First-principles data

GaAlTeO6 (P42nm) by hybrid DFT (HSE06) -> ΔHf -1.9 eV/atom
tetragonal sodium strontium cobalt hydride (NaSrCoH4) (I-4m2) by DFT (r2SCAN) -> ΔHf -0.3 eV/atom